Computed values

Calculations on the TiN/o-Hf₀.₅Zr₀.₅O₂/TiN stack in short circuit ((001)-oriented Pca2_1 film, Ti-terminated (111) electrodes) (8 cation planes thick, ordered alloy, rock-salt TiN strained to fit the film, abrupt single-domain model, polarization counted from cubic fluorite, with Ru in place of the metal of the electrode's first plane at its top interface, polarized toward the top interface, at the interface that the polarization points toward) with r2SCAN+rVV10 (remark: not checked against measurements; the film reconstructed here) yield an areal density of contacts between hafnium in the film and ruthenium in the electrode of 11.4 per nm², a minimum Hf(film)–Ru(electrode) interatomic distance d_min of 2.78 Å and an avg. contact length, film Hf to electrode Ru of 3.15 Å.